First-principles data

1. gaseous nPrNH2, name: propylamine: ωB97X-D3(BJ) C-H bond length 1.104 Å, C-C bond length 1.532 Å, C-N bond length 1.463 Å, N-H bond length 1.014 Å
2. gaseous MeNO2⁺, doublet, cation of: nitromethane: ωB97X-D3(BJ) C-H bond length 1.093 Å, C-N distance 1.490 Å, shortest N-O bond length 1.165 Å, longest N-O bond length 1.302 Å
3. gaseous HCNH⁻, singlet, anion of: iminomethyl radical: ωB97X-D3(BJ) C-H bond length 1.133 Å, C-N distance 1.304 Å, N-H bond length 1.025 Å
4. gaseous tBuCl, name: tert-butyl chloride: ωB97X-D3(BJ) C-H bond length 1.100 Å, C-C bond length 1.526 Å, C-Cl bond length 1.815 Å